First-principles data

one F atom on free-standing graphene with an N-substituted divacancy (4 rim atoms replaced) by RPBE-D3(0) on r2SCAN+rVV10 geometries (remark: r2SCAN+rVV10 missed the one such barrier measured; partly strain, at r2SCAN+rVV10's lattice constant) => energy of the penetration transition state with respect to the isolated atom 0.50 eV, transition-state energy for passing through the sheet, relative to ½ F2 1.48 eV, energy at the transition state for passing through, with respect to adsorption on the pristine sheet 2.03 eV
one Si atom on free-standing monolayer h-BN with a four-atom hole (one N and its three neighbours) by r2SCAN+rVV10 (remark: not checked against measurements; roughly relaxed, and needn't be a minimum or a saddle) => energy versus the free atom at the pore neck of the widest channel -5.24 eV